First-principles data

Task: estimate the PBEsol result for C15 TaV2.
Answer: density of states within about 0.2 eV of the Fermi level 1.514 states/eV per atom, Drude plasma energy (mean over directions) 3.447 eV and resistivity times mean free path, ρλ (mean over directions) 8.768 10⁻¹⁶ Ω m²

Task: estimate the PBEsol+SOC result for F6 Na1 Rh1 (R-3) (-2.4% equibiaxial strain in (0001)).
Answer: density of states within about 0.2 eV of the Fermi level 0.772 states/eV per atom, largest spin moment on one atom 1.144 μB and largest orbital moment on one atom, in size 0.279 μB

Q: What does LDA give for L12 TiCo3 (Pm-3m) (-1.2% biaxial strain in the (110) plane) (remark: doubtful: the cells may be in different spin or electronic states, so their differences needn't come from the stated change)?
A: The density of states within about 0.2 eV of the Fermi level is 1.452 states/eV per atom, the mean Fermi velocity is 2.286 10⁵ m/s and the spin polarisation near the Fermi level is -14.88 %.

Task: estimate the optB86b-vdW+SOC result for Fe3 O1 Pd1 (Pm-3m).
Answer: density of states within about 0.2 eV of the Fermi level 0.910 states/eV per atom, largest spin moment on one atom 2.565 μB and largest orbital moment on one atom, in size 0.069 μB

Q: What does HSEsol give for Pd4Au (Immm)?
A: The density of states within about 0.2 eV of the Fermi level is 0.944 states/eV per atom.

Task: estimate the HSE06 result for Ca1 In1 La2 S1 (P4/mmm).
Answer: density of states within about 0.2 eV of the Fermi level 0.441 states/eV per atom, shear modulus (Hill average) 29.89 GPa, Young's modulus (Hill average) 74.78 GPa, elastic constant C11 136.4 GPa, elastic constant C12 10.21 GPa and elastic constant C13 14.26 GPa

Q: What does SG4 give for Nb1 Pt2 (Fd-3m) (cell parameters taken from NbCo2)?
A: The density of states within about 0.2 eV of the Fermi level is 0.728 states/eV per atom.

Q: What does LDA give for Mo1 Ru3 (P63/mmc)?
A: The density of states within about 0.2 eV of the Fermi level is 0.924 states/eV per atom.

Task: estimate the r²SCAN+rVV10 result for C1 Ge8 Sn1 (R3m).
Answer: density of states within about 0.2 eV of the Fermi level 0.078 states/eV per atom

Task: estimate the HSE06 result for Ti3InN (Pmmm) (on the lattice of Zr3InN).
Answer: density of states within about 0.2 eV of the Fermi level 0.537 states/eV per atom

Task: estimate the rVV10 result for Se6 Sn2 Ti1 (C2/m) (-1% equibiaxial strain in (001)).
Answer: density of states within about 0.2 eV of the Fermi level 0.370 states/eV per atom, energy relative to the unstrained cell 1.297 meV/atom and mean in-plane stress, positive in tension -0.772 GPa

Task: estimate the v2-sregTM result for Ag1 Al3 Cu1 Ir1 (P2/m).
Answer: density of states within about 0.2 eV of the Fermi level 0.364 states/eV per atom

Q: What does r2SCAN give for Cu1 Ir2 Y2 (Immm) (-1.5% [010] uniaxial strain)?
A: The density of states within about 0.2 eV of the Fermi level is 0.580 states/eV per atom, the energy relative to the unstrained cell is 1.830 meV/atom and the uniaxial stress, positive in tension is -2.005 GPa.

Q: What does PBEsol give for Ag7 Cu1 (Fm-3m) (cell parameters taken from Pt7Cu)?
A: The density of states within about 0.2 eV of the Fermi level is 0.271 states/eV per atom.

Q: What does rev-vdW-DF2 give for 1T-palladium diselenide (+1% [0001] uniaxial strain)?
A: The density of states within about 0.2 eV of the Fermi level is 0.424 states/eV per atom, the mean Fermi velocity is 5.230 10⁵ m/s, the energy relative to the unstrained cell is 0.292 meV/atom and the uniaxial stress, positive in tension is 0.443 GPa.

Q: What does r2SCAN give for In1 Ni1 Ti1 (P63/mmc) (cell parameters taken from TiPtIn)?
A: The density of states within about 0.2 eV of the Fermi level is 0.732 states/eV per atom, the spin polarisation near the Fermi level is 28.16 %, the largest spin moment on one atom is 0.699 μB, the Drude plasma energy (mean over directions) is 3.651 eV, the Drude plasma energy (in the basal plane) is 2.680 eV and the Drude plasma energy (along c) is 5.061 eV.

Q: What does r²SCAN+D3(BJ)+SOC give for Ag1 Cu2 Y3 (P4/mmm) (cell parameters taken from Y3Au2Ag)?
A: The density of states within about 0.2 eV of the Fermi level is 0.577 states/eV per atom.

Q: What does HSEsol+SOC give for C1 O1 Ta2 (P-3m1)?
A: The density of states within about 0.2 eV of the Fermi level is 0.288 states/eV per atom.

Task: estimate the r2SCAN result for RuRh2Pt (I-4m2) (+1.5% uniaxial strain along [001], other dimensions held).
Answer: density of states within about 0.2 eV of the Fermi level 1.188 states/eV per atom, mean Fermi velocity 4.559 10⁵ m/s, energy relative to the unstrained cell 4.339 meV/atom and uniaxial stress, positive in tension 6.543 GPa

Q: What does r²SCAN+SOC give for TaV3CN (Imm2) (on the lattice of TaMo3CN)?
A: The density of states within about 0.2 eV of the Fermi level is 0.918 states/eV per atom.

Task: estimate the HSE06 result for CdRhPdZn (F-43m).
Answer: density of states within about 0.2 eV of the Fermi level 0.149 states/eV per atom, shear modulus (Hill average) 56.62 GPa, Young's modulus (Hill average) 150.7 GPa, elastic constant C11 201.3 GPa, elastic constant C12 121.5 GPa and elastic constant C44 71.62 GPa

Task: estimate the r2SCAN result for α-elemental thallium.
Answer: density of states within about 0.2 eV of the Fermi level 0.412 states/eV per atom and mean Fermi velocity 11.34 10⁵ m/s

Q: What does r²SCAN+SOC give for Ca1 Y1 Zn4 (Immm)?
A: The density of states within about 0.2 eV of the Fermi level is 0.525 states/eV per atom.

Task: estimate the PBEsol result for Ti5Mo (P-3m1).
Answer: density of states within about 0.2 eV of the Fermi level 1.816 states/eV per atom, Drude plasma energy (mean over directions) 4.208 eV, Drude plasma energy (in the basal plane) 4.233 eV, Drude plasma energy (along c) 4.157 eV, resistivity times mean free path, ρλ (mean over directions) 7.435 10⁻¹⁶ Ω m² and resistivity times mean free path, ρλ (in the basal plane) 7.177 10⁻¹⁶ Ω m²